Formula & Space group & Case & Method & Remark & Result \\
\hline
FeSb2 & Pnnm & (010) surface, 9.6 Å film & PBEsol & - & surface energy σ 1.21 J/m^2 \\
monoclinic Al$_3$Ga$_2$PSb$_3$As & C2, monoclinic & - & PBEsol & doubtful: it relaxed to a cell whose proportions differ from the given one's by over 8% & hole conductivity effective mass (directional harmonic mean) 0.149 m0; mixing enthalpy with respect to Imm2 Ga$_2$Al$_3$PAs$_4$ and Imm2 Ga$_2$Al$_3$PSb$_4$ 8.793 meV/atom \\
Ti6MoCu & I4/mmm & - & EAM (force field) & doubtful: it relaxed to a cell whose proportions differ from the given one's by over 8% & bulk modulus K 120 GPa \\
monoclinic SnBa$_2$Te$_3$ & C2/c, monoclinic & - & r2SCAN & - & volume 41.1 Å3/atom \\